{"compound": "NiSnSr", "space_group": "P21/c, monoclinic", "method": "DFT (r2SCAN)", "formation enthalpy [eV per atom]": -0.49}
{"compound": "NiV2S4", "space_group": "C2/m", "method": "DFT (r2SCAN)", "formation enthalpy [eV per atom]": -1.02}